Computed values

When Mg₅PdIn₂ [I4/mmm] (+0.5% biaxial strain in the (001) plane) is calculated with mBEEF, the elastic strain energy is 0.365 meV atom⁻¹ and the mean in-plane normal stress in the tension-positive convention is 0.464 GPa.
We ran GGA-PBEsol on Hf₃NbO₈ [P-4m2] (-2.25% biaxial strain in the (001) plane) and found that its elastic strain energy is 21.91 meV atom⁻¹ and its mean in-plane normal stress in the tension-positive convention is -14.72 GPa.
We ran r²SCAN on kesterite CZTSe (-3% uniaxial strain along [100]) and found that its elastic strain energy is 2.970 meV atom⁻¹ and its uniaxial stress (+ tensile, − compressive) is -1.288 GPa.
When Nb₂Co₃Cu [R-3m] (-2% biaxial strain in the (10-10) plane) is calculated with SevenNet-0 (machine-learned potential), the elastic strain energy is 9.368 meV atom⁻¹ and the mean in-plane normal stress in the tension-positive convention is -5.904 GPa.
When Nb₄Mo₈IrRh₃ [Cm] (+1.5% biaxial strain in the (001) plane) is calculated with SevenNet-0 (machine-learned potential), the elastic strain energy is 8.567 meV atom⁻¹ and the mean in-plane normal stress in the tension-positive convention is 5.587 GPa.
When MnFe [Cmmm] (-2.4% biaxial strain in the (010) plane) is calculated with MEAM (force field), the elastic strain energy is 6.537 meV atom⁻¹ and the mean in-plane normal stress in the tension-positive convention is -3.873 GPa.
When InTa₃Bi₅ [P6/mmm] (-3% biaxial strain in the (10-10) plane, other dimensions held) is calculated with CHGNet 0.3.0 (machine-learned potential), the elastic strain energy is 14.56 meV atom⁻¹ and the mean in-plane normal stress in the tension-positive convention is -3.058 GPa.
When SiSn [I-4] (-0.8% biaxial strain in the (001) plane) is calculated with SevenNet-l3i5 (machine-learned potential), the elastic strain energy is 0.858 meV atom⁻¹ and the mean in-plane normal stress in the tension-positive convention is -0.629 GPa.